Computed values

SrCa3O4 (space group Cmmm) was studied in GGA-PBEsol, where its bulk modulus equals 109 GPa.
MnCuZnGa (space group Pmmm) was studied in r²SCAN, where its bulk modulus equals 110 GPa.
Ba2YCu2CoO7 (space group Pmmm) was studied in r²SCAN, where its bulk modulus equals 117 GPa.
SnS2 (space group Fd-3m) was studied in r2SCAN+rVV10, where its bulk modulus equals 47 GPa. As measured, SnS2 (berndtite, P-3m1) has a bulk modulus of 29 GPa (single crystal, isothermal, linear P-V fit to 5 GPa, static compression).
Ge2InSbTe5 (space group P3m1) was studied in r2SCAN+rVV10, where its bulk modulus equals 33 GPa.
Within r²SCAN, the zirconium indium antimonide Zr10In3Sb3 (space group P-62m) is found to have a bulk modulus of 110 GPa.
Within r2SCAN+rVV10, AlSiTe (space group R-3m) is found to have a bulk modulus of 34 GPa.
Within r²SCAN, the thallium copper tantalum sulfide Tl3Cu3Ta2S8 (space group C2) is found to have a bulk modulus of 19 GPa.
In4P3Sb (space group Amm2) was studied in r2SCAN+rVV10, where its bulk modulus equals 62 GPa.
intermetallic Hf2ZrPb (space group Cmcm) was studied in r²SCAN, where its bulk modulus equals 106 GPa.
Within r²SCAN, chalcopyrite CaGeN2 is found to have a bulk modulus of 126 GPa.
intermetallic Hf6NiSn2 (space group P-62m) was studied in r²SCAN, where its bulk modulus equals 129 GPa.
Within r2SCAN+rVV10, the neodymium cobalt germanide NdCo2Ge2 (space group I4/mmm) is found to have a bulk modulus of 118 GPa.
Y2CoAl8 (space group P4/mmm) was studied in r²SCAN, where its bulk modulus equals 93 GPa.
ZnPo (space group F-43m) was studied in r2SCAN+rVV10, where its bulk modulus equals 45 GPa.
Al2C (space group P63/mmc) was studied in r²SCAN, where its bulk modulus equals 131 GPa.